{"formula": "monoclinic MnCoPtAu6", "sg": "Cm, monoclinic", "xc": "r2SCAN meta-GGA", "⟨dNN⟩ (Pt site, 12-fold coordination) [angstrom]": 2.829}
{"formula": "monoclinic PdPt6", "sg": "C2/m, monoclinic", "xc": "r2SCAN meta-GGA", "⟨dNN⟩ (Pt site, 12-fold coordination) [angstrom]": 2.785}